## ordered Ba₀.₅Sr₀.₅MgF₄ (I-4), free holes
HSE06 with spin–orbit coupling results
remark: The holes are so heavy that they may hop rather than move in bands, which the calculation assumes
Seebeck coefficient at 900 K and a carrier concentration of 1e+18 cm⁻³: 894 uV/K
Seebeck coefficient at 900 K and a carrier concentration of 1e+19 cm⁻³: 696 uV/K
Seebeck coefficient at 900 K and a carrier concentration of 1e+20 cm⁻³: 497 uV/K
Seebeck coefficient at 900 K and a carrier concentration of 1e+21 cm⁻³: 300 uV/K

## ordered GaAs₀.₈₇₅P₀.₁₂₅ (F-43m), conduction electrons
r2SCAN with spin–orbit coupling results
Seebeck coefficient at 900 K and a carrier concentration of 1e+18 cm⁻³: -416 uV/K
Seebeck coefficient at 900 K and a carrier concentration of 1e+19 cm⁻³: -268 uV/K
Seebeck coefficient at 900 K and a carrier concentration of 1e+20 cm⁻³: -191 uV/K

## lithium monophosphide (P2₁/c), conduction electrons
r2SCAN with spin–orbit coupling results
remark: The undoped crystal's own electrons and holes change the coefficient by 10 μV/K or more up to 10¹⁸ per cm³ at 900 K, and the second set's often at heavier doping and lower temperature too. Those values hang on the gap, and on giving electrons and holes the same relaxation time. r2SCAN usually makes a gap too narrow. HSE06 gives these bands a gap of 1.49 eV
Seebeck coefficient at 900 K and a carrier concentration of 1e+18 cm⁻³: -595 uV/K
Seebeck coefficient at 900 K and a carrier concentration of 1e+19 cm⁻³: -440 uV/K
Seebeck coefficient at 900 K and a carrier concentration of 1e+20 cm⁻³: -258 uV/K
Seebeck coefficient at 900 K and a carrier concentration of 1e+21 cm⁻³: -126 uV/K

## BiCa₂Sr₂SbO (I4mm), conduction electrons
r2SCAN with spin–orbit coupling results
remark: The undoped crystal's own electrons and holes change the coefficient by 10 μV/K or more up to 10¹⁸ per cm³ at 900 K, and the second set's often at heavier doping and lower temperature too. Those values hang on the gap, and on giving electrons and holes the same relaxation time. r2SCAN usually makes a gap too narrow. HSE06 gives these bands a gap of 0.90 eV
Seebeck coefficient at 900 K and a carrier concentration of 1e+18 cm⁻³: -399 uV/K
Seebeck coefficient at 900 K and a carrier concentration of 1e+19 cm⁻³: -289 uV/K
Seebeck coefficient at 900 K and a carrier concentration of 1e+20 cm⁻³: -128 uV/K

## SnAlAgTe₄ (I-4), free holes
r2SCAN with spin–orbit coupling results
remark: The undoped crystal's own electrons and holes change the coefficient by 10 μV/K or more up to 10¹⁹ per cm³ at 900 K, and the second set's often at heavier doping and lower temperature too. Those values hang on the gap, and on giving electrons and holes the same relaxation time. r2SCAN usually makes a gap too narrow. HSE06 gives these bands a gap of 0.96 eV
Seebeck coefficient at 900 K and a carrier concentration of 1e+18 cm⁻³: 130 uV/K
Seebeck coefficient at 900 K and a carrier concentration of 1e+19 cm⁻³: 400 uV/K
Seebeck coefficient at 900 K and a carrier concentration of 1e+20 cm⁻³: 253 uV/K
Seebeck coefficient at 900 K and a carrier concentration of 1e+21 cm⁻³: 122 uV/K

## ABW-type LiZnPO₄·H₂O, free holes
HSE06 with spin–orbit coupling results
remark: The holes are so heavy that they may hop rather than move in bands, which the calculation assumes
Seebeck coefficient at 900 K and a carrier concentration of 1e+18 cm⁻³: 842 uV/K
Seebeck coefficient at 900 K and a carrier concentration of 1e+19 cm⁻³: 643 uV/K
Seebeck coefficient at 900 K and a carrier concentration of 1e+20 cm⁻³: 445 uV/K
Seebeck coefficient at 900 K and a carrier concentration of 1e+21 cm⁻³: 247 uV/K

## SnHgAg₂S₄ (Pmn2₁), conduction electrons
HSE06 with spin–orbit coupling results
Seebeck coefficient at 900 K and a carrier concentration of 1e+18 cm⁻³: -394 uV/K
Seebeck coefficient at 900 K and a carrier concentration of 1e+19 cm⁻³: -207 uV/K
Seebeck coefficient at 900 K and a carrier concentration of 1e+20 cm⁻³: -75 uV/K

## As2Se2S (C2/m), electrons
HSE06 with spin–orbit coupling results
Seebeck coefficient at 900 K and a carrier concentration of 1e+18 cm⁻³: -553 uV/K
Seebeck coefficient at 900 K and a carrier concentration of 1e+19 cm⁻³: -360 uV/K
Seebeck coefficient at 900 K and a carrier concentration of 1e+20 cm⁻³: -186 uV/K
Seebeck coefficient at 900 K and a carrier concentration of 1e+21 cm⁻³: -81 uV/K

## ordered Sr₀.₅Ca₀.₅S (R-3m), free holes
HSE06 with spin–orbit coupling results
Seebeck coefficient at 900 K and a carrier concentration of 1e+18 cm⁻³: 711 uV/K
Seebeck coefficient at 900 K and a carrier concentration of 1e+19 cm⁻³: 513 uV/K
Seebeck coefficient at 900 K and a carrier concentration of 1e+20 cm⁻³: 320 uV/K
Seebeck coefficient at 900 K and a carrier concentration of 1e+21 cm⁻³: 151 uV/K

## CH₃CsN₂O (P2₁2₁2₁), free holes
HSE06 with spin–orbit coupling results
remark: The holes are so heavy that they may hop rather than move in bands, which the calculation assumes
Seebeck coefficient at 900 K and a carrier concentration of 1e+18 cm⁻³: 820 uV/K
Seebeck coefficient at 900 K and a carrier concentration of 1e+19 cm⁻³: 622 uV/K
Seebeck coefficient at 900 K and a carrier concentration of 1e+20 cm⁻³: 423 uV/K
Seebeck coefficient at 900 K and a carrier concentration of 1e+21 cm⁻³: 224 uV/K

## parakeldyshite (ZrNa₂Si₂O₇) (P-1), free holes
r2SCAN with spin–orbit coupling results
Seebeck coefficient at 900 K and a carrier concentration of 1e+18 cm⁻³: 793 uV/K
Seebeck coefficient at 900 K and a carrier concentration of 1e+19 cm⁻³: 594 uV/K
Seebeck coefficient at 900 K and a carrier concentration of 1e+20 cm⁻³: 396 uV/K
Seebeck coefficient at 900 K and a carrier concentration of 1e+21 cm⁻³: 202 uV/K

## CuMgAs (P4/nmm), free holes
HSE06 with spin–orbit coupling results
Seebeck coefficient at 900 K and a carrier concentration of 1e+18 cm⁻³: 79 uV/K
Seebeck coefficient at 900 K and a carrier concentration of 1e+19 cm⁻³: 124 uV/K
Seebeck coefficient at 900 K and a carrier concentration of 1e+20 cm⁻³: 193 uV/K
Seebeck coefficient at 900 K and a carrier concentration of 1e+21 cm⁻³: 70 uV/K

## Ba₃SeS₂ (Immm), free holes
r2SCAN with spin–orbit coupling results
Seebeck coefficient at 900 K and a carrier concentration of 1e+18 cm⁻³: 779 uV/K
Seebeck coefficient at 900 K and a carrier concentration of 1e+19 cm⁻³: 581 uV/K
Seebeck coefficient at 900 K and a carrier concentration of 1e+20 cm⁻³: 384 uV/K
Seebeck coefficient at 900 K and a carrier concentration of 1e+21 cm⁻³: 195 uV/K

## Ga₇S₁₀ (R32), conduction electrons
r2SCAN with spin–orbit coupling results
Seebeck coefficient at 900 K and a carrier concentration of 1e+18 cm⁻³: -713 uV/K
Seebeck coefficient at 900 K and a carrier concentration of 1e+19 cm⁻³: -515 uV/K
Seebeck coefficient at 900 K and a carrier concentration of 1e+20 cm⁻³: -317 uV/K
Seebeck coefficient at 900 K and a carrier concentration of 1e+21 cm⁻³: -124 uV/K

## GaAlSe3 (Cc), electrons
HSE06 with spin–orbit coupling results
Seebeck coefficient at 900 K and a carrier concentration of 1e+18 cm⁻³: -593 uV/K
Seebeck coefficient at 900 K and a carrier concentration of 1e+19 cm⁻³: -396 uV/K
Seebeck coefficient at 900 K and a carrier concentration of 1e+20 cm⁻³: -211 uV/K
Seebeck coefficient at 900 K and a carrier concentration of 1e+21 cm⁻³: -77 uV/K

## caesium chlorate (R3m), free holes
HSE06 with spin–orbit coupling results
Seebeck coefficient at 900 K and a carrier concentration of 1e+18 cm⁻³: 798 uV/K
Seebeck coefficient at 900 K and a carrier concentration of 1e+19 cm⁻³: 599 uV/K
Seebeck coefficient at 900 K and a carrier concentration of 1e+20 cm⁻³: 401 uV/K
Seebeck coefficient at 900 K and a carrier concentration of 1e+21 cm⁻³: 206 uV/K

## GaSiS₃ (P-31m), free holes
HSE06 with spin–orbit coupling results
Seebeck coefficient at 900 K and a carrier concentration of 1e+18 cm⁻³: 760 uV/K
Seebeck coefficient at 900 K and a carrier concentration of 1e+19 cm⁻³: 561 uV/K
Seebeck coefficient at 900 K and a carrier concentration of 1e+20 cm⁻³: 362 uV/K
Seebeck coefficient at 900 K and a carrier concentration of 1e+21 cm⁻³: 162 uV/K

## silver tetrachloropalladate(II) (Cmce), free holes
r2SCAN with spin–orbit coupling results
remark: The undoped crystal's own electrons and holes change the coefficient by 10 μV/K or more up to 10¹⁸ per cm³ at 900 K, and the second set's often at heavier doping and lower temperature too. Those values hang on the gap, and on giving electrons and holes the same relaxation time. r2SCAN usually makes a gap too narrow. HSE06 gives these bands a gap of 2.32 eV
Seebeck coefficient at 900 K and a carrier concentration of 1e+18 cm⁻³: 668 uV/K
Seebeck coefficient at 900 K and a carrier concentration of 1e+19 cm⁻³: 558 uV/K
Seebeck coefficient at 900 K and a carrier concentration of 1e+20 cm⁻³: 363 uV/K
Seebeck coefficient at 900 K and a carrier concentration of 1e+21 cm⁻³: 173 uV/K

## Pt₃NaO₄ (Pm-3n), free holes
r2SCAN with spin–orbit coupling results
remark: The undoped crystal's own electrons and holes change the coefficient by 10 μV/K or more up to 10²¹ per cm³ at 300 K, up to 10²¹ at 600 K and up to 10²¹ at 900 K, and the second set's often at heavier doping and lower temperature too. Those values hang on the overlap, and on giving electrons and holes the same relaxation time. r2SCAN can close a real gap
Seebeck coefficient at 900 K and a carrier concentration of 1e+18 cm⁻³: 11 uV/K
Seebeck coefficient at 900 K and a carrier concentration of 1e+19 cm⁻³: 11 uV/K
Seebeck coefficient at 900 K and a carrier concentration of 1e+20 cm⁻³: 10 uV/K
Seebeck coefficient at 900 K and a carrier concentration of 1e+21 cm⁻³: 3 uV/K

## ordered AgSn₀.₅Si₀.₅S₂ (Pmn2₁), conduction electrons
r2SCAN with spin–orbit coupling results
Seebeck coefficient at 900 K and a carrier concentration of 1e+18 cm⁻³: -693 uV/K
Seebeck coefficient at 900 K and a carrier concentration of 1e+19 cm⁻³: -495 uV/K
Seebeck coefficient at 900 K and a carrier concentration of 1e+20 cm⁻³: -300 uV/K
Seebeck coefficient at 900 K and a carrier concentration of 1e+21 cm⁻³: -127 uV/K

## SnGa₂CaO₆ (R-3), conduction electrons
HSE06 with spin–orbit coupling results
Seebeck coefficient at 900 K and a carrier concentration of 1e+18 cm⁻³: -508 uV/K
Seebeck coefficient at 900 K and a carrier concentration of 1e+19 cm⁻³: -312 uV/K
Seebeck coefficient at 900 K and a carrier concentration of 1e+20 cm⁻³: -136 uV/K

## tellurium(VI) oxide (C2/m), free holes
r2SCAN with spin–orbit coupling results
Seebeck coefficient at 900 K and a carrier concentration of 1e+18 cm⁻³: 892 uV/K
Seebeck coefficient at 900 K and a carrier concentration of 1e+19 cm⁻³: 694 uV/K
Seebeck coefficient at 900 K and a carrier concentration of 1e+20 cm⁻³: 496 uV/K
Seebeck coefficient at 900 K and a carrier concentration of 1e+21 cm⁻³: 299 uV/K

## CaMgGe (P-62m), electrons
r2SCAN with spin–orbit coupling results
remark: The undoped crystal's own electrons and holes change the coefficient by 10 μV/K or more up to 10¹⁸ per cm³ at 300 K, up to 10¹⁹ at 600 K and up to 10¹⁹ at 900 K, and the second set's often at heavier doping and lower temperature too. Those values hang on the gap, and on giving electrons and holes the same relaxation time. r2SCAN usually makes a gap too narrow. HSE06 gives these bands a gap of 0.24 eV
Seebeck coefficient at 900 K and a carrier concentration of 1e+18 cm⁻³: -84 uV/K
Seebeck coefficient at 900 K and a carrier concentration of 1e+19 cm⁻³: -146 uV/K
Seebeck coefficient at 900 K and a carrier concentration of 1e+20 cm⁻³: -207 uV/K
Seebeck coefficient at 900 K and a carrier concentration of 1e+21 cm⁻³: -117 uV/K

## ordered ZnSn₀.₅Ge₀.₅N₂ (I-4), conduction electrons
r2SCAN with spin–orbit coupling results
Seebeck coefficient at 900 K and a carrier concentration of 1e+18 cm⁻³: -384 uV/K
Seebeck coefficient at 900 K and a carrier concentration of 1e+19 cm⁻³: -199 uV/K
Seebeck coefficient at 900 K and a carrier concentration of 1e+20 cm⁻³: -72 uV/K

## CrMgSr₂N₄ (Pmmn), free holes
HSE06 with spin–orbit coupling results
Seebeck coefficient at 900 K and a carrier concentration of 1e+18 cm⁻³: 803 uV/K
Seebeck coefficient at 900 K and a carrier concentration of 1e+19 cm⁻³: 604 uV/K
Seebeck coefficient at 900 K and a carrier concentration of 1e+20 cm⁻³: 407 uV/K
Seebeck coefficient at 900 K and a carrier concentration of 1e+21 cm⁻³: 216 uV/K

## Pt2Si (P-62m), holes
HSE06 with spin–orbit coupling results
Seebeck coefficient at 900 K and a carrier concentration of 1e+18 cm⁻³: 21 uV/K
Seebeck coefficient at 900 K and a carrier concentration of 1e+19 cm⁻³: 21 uV/K
Seebeck coefficient at 900 K and a carrier concentration of 1e+20 cm⁻³: 21 uV/K
Seebeck coefficient at 900 K and a carrier concentration of 1e+21 cm⁻³: 20 uV/K

## AgCuGa2Te2Se2 (C2), electrons
r2SCAN with spin–orbit coupling results
remark: The undoped crystal's own electrons and holes change the coefficient by 10 μV/K or more up to 10¹⁸ per cm³ at 900 K, and the second set's often at heavier doping and lower temperature too. Those values hang on the gap, and on giving electrons and holes the same relaxation time. r2SCAN usually makes a gap too narrow. HSE06 gives these bands a gap of 1.07 eV
Seebeck coefficient at 900 K and a carrier concentration of 1e+18 cm⁻³: -268 uV/K
Seebeck coefficient at 900 K and a carrier concentration of 1e+19 cm⁻³: -185 uV/K
Seebeck coefficient at 900 K and a carrier concentration of 1e+20 cm⁻³: -109 uV/K

## BeCd₂O₃ (Cmc2₁), conduction electrons
r2SCAN with spin–orbit coupling results
Seebeck coefficient at 900 K and a carrier concentration of 1e+18 cm⁻³: -467 uV/K
Seebeck coefficient at 900 K and a carrier concentration of 1e+19 cm⁻³: -275 uV/K
Seebeck coefficient at 900 K and a carrier concentration of 1e+20 cm⁻³: -112 uV/K

## Be2Sn2AsP3 (C2), electrons
r2SCAN with spin–orbit coupling results
remark: The undoped crystal's own electrons and holes change the coefficient by 10 μV/K or more up to 10¹⁸ per cm³ at 900 K, and the second set's often at heavier doping and lower temperature too. Those values hang on the gap, and on giving electrons and holes the same relaxation time. r2SCAN usually makes a gap too narrow. HSE06 gives these bands a gap of 1.44 eV
Seebeck coefficient at 900 K and a carrier concentration of 1e+18 cm⁻³: -606 uV/K
Seebeck coefficient at 900 K and a carrier concentration of 1e+19 cm⁻³: -426 uV/K
Seebeck coefficient at 900 K and a carrier concentration of 1e+20 cm⁻³: -240 uV/K
Seebeck coefficient at 900 K and a carrier concentration of 1e+21 cm⁻³: -116 uV/K

## Au₂PtF₆ (P2₁/c), conduction electrons
r2SCAN with spin–orbit coupling results
remark: The undoped crystal's own electrons and holes change the coefficient by 10 μV/K or more up to 10¹⁹ per cm³ at 600 K and up to 10²⁰ at 900 K, and the second set's often at heavier doping and lower temperature too. Those values, of which some even have their sign reversed, hang on the gap, and on giving electrons and holes the same relaxation time. r2SCAN usually makes a gap too narrow. HSE06 gives these bands a gap of 1.52 eV
Seebeck coefficient at 900 K and a carrier concentration of 1e+18 cm⁻³: 30 uV/K
Seebeck coefficient at 900 K and a carrier concentration of 1e+19 cm⁻³: -81 uV/K
Seebeck coefficient at 900 K and a carrier concentration of 1e+20 cm⁻³: -345 uV/K
Seebeck coefficient at 900 K and a carrier concentration of 1e+21 cm⁻³: -186 uV/K

## LaGeS3 (P21/c), holes
r2SCAN with spin–orbit coupling results
Seebeck coefficient at 900 K and a carrier concentration of 1e+18 cm⁻³: 675 uV/K
Seebeck coefficient at 900 K and a carrier concentration of 1e+19 cm⁻³: 477 uV/K
Seebeck coefficient at 900 K and a carrier concentration of 1e+20 cm⁻³: 282 uV/K
Seebeck coefficient at 900 K and a carrier concentration of 1e+21 cm⁻³: 111 uV/K

## B20 osmium monosilicide, conduction electrons
r2SCAN with spin–orbit coupling results
remark: The undoped crystal's own electrons and holes change the coefficient by 10 μV/K or more up to 10¹⁸ per cm³ at 300 K, up to 10²⁰ at 600 K and up to 10²¹ at 900 K, and the second set's often at heavier doping and lower temperature too. Those values, of which some even have their sign reversed, hang on the gap, and on giving electrons and holes the same relaxation time. HSE06 gives these bands a gap of 0.77 eV
Seebeck coefficient at 900 K and a carrier concentration of 1e+18 cm⁻³: 39 uV/K
Seebeck coefficient at 900 K and a carrier concentration of 1e+19 cm⁻³: 28 uV/K
Seebeck coefficient at 900 K and a carrier concentration of 1e+20 cm⁻³: -75 uV/K
Seebeck coefficient at 900 K and a carrier concentration of 1e+21 cm⁻³: -217 uV/K